Calculated properties

According to DFT (PBE), RuNbN2 [P4/mmm] (at 12 GPa) has a lowest optical phonon at the zone centre (negative if imaginary) of -256.6 cm⁻¹.
According to PET-OMat-S (machine-learned potential), FeSi-type RuSi [P2$_{1}$3] (3 GPa) has a lowest optical phonon at the zone centre (negative if imaginary) of 129.7 cm⁻¹.
At the PET-OMat-S (machine-learned potential) level, HgS$_{4}$SnZn [I$\bar{4}$] shows a lowest optical phonon at the zone centre (negative if imaginary) of 47.95 cm⁻¹.
According to PET-MAD-S 1.6+D3(BJ) (machine-learned potential), 1T-HfSe$_{2}$ [P$\bar{3}$m1] has a lowest optical phonon at the zone centre (negative if imaginary) of 111.9 cm⁻¹.
According to DFT (PBE), lonsdaleite Si has a lowest optical phonon at the zone centre (negative if imaginary) of 102.5 cm⁻¹.
At the DFT-LDA level, GeSiSn$_{2}$ [P2$_{1}$/m] shows a lowest optical phonon at the zone centre (negative if imaginary) of 47.52 cm⁻¹.
At the rSCAN level, AsNb [I4$_{1}$md] shows a lowest optical phonon at the zone centre (negative if imaginary) of 146.0 cm⁻¹.
According to PET-MAD-S 1.6 (machine-learned potential), Ta4NbC5 [R-3m] has a lowest optical phonon at the zone centre (negative if imaginary) of 75.01 cm⁻¹.